DFT results

formula & space group & theory & bulk modulus B$_0$ [GPa] \\
\hline
NaBaTiBiO6 & F-43m & PBEsol & 148 \\